formula & case & method & remark & result \\
\hline
gaseous WCl2(OH) & name: dichloro(hydroxo)tungsten & binary-encounter-Bethe (BEB) theory on G0W0 levels//ωB97X-D3(BJ) & not checked against measurements & kiz (Maxwellian, Te = 2 eV) 5.2e-16 m³/s; kiz (Maxwellian, Te = 3 eV) 3.7e-15 m³/s; kiz (Maxwellian, Te = 5 eV) 2.2e-14 m³/s; kiz (Maxwellian, Te = 10 eV) 1.1e-13 m³/s \\
gaseous InHMe2 & name: hydridodimethylindium & binary-encounter-Bethe (BEB) theory on G0W0 levels//ωB97X-D3(BJ) & not checked against measurements & kiz (Maxwellian, Te = 2 eV) 3.6e-16 m³/s; kiz (Maxwellian, Te = 3 eV) 2.8e-15 m³/s; kiz (Maxwellian, Te = 5 eV) 1.7e-14 m³/s; kiz (Maxwellian, Te = 10 eV) 8.4e-14 m³/s \\
gaseous YMe2(OH) & name: hydroxodimethylyttrium & binary-encounter-Bethe (BEB) theory on G0W0 levels//ωB97X-D3(BJ) & not checked against measurements & kiz (Maxwellian, Te = 2 eV) 7e-16 m³/s; kiz (Maxwellian, Te = 3 eV) 4.6e-15 m³/s; kiz (Maxwellian, Te = 5 eV) 2.5e-14 m³/s; kiz (Maxwellian, Te = 10 eV) 1.1e-13 m³/s \\
gaseous NiCl2(SMe2) & name: dichloro(dimethyl sulfide)nickel & binary-encounter-Bethe (BEB) theory on G0W0 levels//ωB97X-D3(BJ) & not checked against measurements & kiz (Maxwellian, Te = 2 eV) 4.2e-16 m³/s; kiz (Maxwellian, Te = 3 eV) 3.6e-15 m³/s; kiz (Maxwellian, Te = 5 eV) 2.4e-14 m³/s; kiz (Maxwellian, Te = 10 eV) 1.3e-13 m³/s \\
gaseous GaH2F & name: fluorodihydridogallium & binary-encounter-Bethe (BEB) theory on G0W0 levels//ωB97X-D3(BJ) & not checked against measurements & kiz (Maxwellian, Te = 2 eV) 4.7e-17 m³/s; kiz (Maxwellian, Te = 3 eV) 5.4e-16 m³/s; kiz (Maxwellian, Te = 5 eV) 4.4e-15 m³/s; kiz (Maxwellian, Te = 10 eV) 2.7e-14 m³/s \\
gaseous MoF2Cl3 & name: trichlorodifluoromolybdenum & binary-encounter-Bethe (BEB) theory on G0W0 levels//ωB97X-D3(BJ) & not checked against measurements & kiz (Maxwellian, Te = 2 eV) 2.5e-16 m³/s; kiz (Maxwellian, Te = 3 eV) 2.5e-15 m³/s; kiz (Maxwellian, Te = 5 eV) 1.9e-14 m³/s; kiz (Maxwellian, Te = 10 eV) 1.1e-13 m³/s \\
gaseous RhCl(OH) & name: chloro(hydroxo)rhodium & binary-encounter-Bethe (BEB) theory on Hartree-Fock orbitals with an ωB97M-V threshold & not checked against measurements & kiz (Maxwellian, Te = 2 eV) 1.6e-16 m³/s; kiz (Maxwellian, Te = 3 eV) 1.6e-15 m³/s \\
gaseous BCpCl2 & name: dichloro(cyclopentadienyl)borane & binary-encounter-Bethe (BEB) theory on G0W0 levels//ωB97X-D3(BJ) & not checked against measurements & kiz (Maxwellian, Te = 2 eV) 5.2e-16 m³/s; kiz (Maxwellian, Te = 3 eV) 4.2e-15 m³/s; kiz (Maxwellian, Te = 5 eV) 2.7e-14 m³/s; kiz (Maxwellian, Te = 10 eV) 1.4e-13 m³/s \\